First-principles data

HSE06 ΔSCF on r2SCAN geometries predicts that an O atom (neighbours Ga at 1.83 Å (which has 4 O), Zn at 1.92 Å (4 O), Zn at 1.93 Å (4 O)) in amorphous InGaZnO<sub>4</sub> cooled from the melt at 3 K/ps (sample 1, generated by quenching, no defect introduced) (remark: not checked against measurements; a learned potential made the glass) has an O 1s BE shift vs. mean O BE of the defect-free film of -0.20 eV.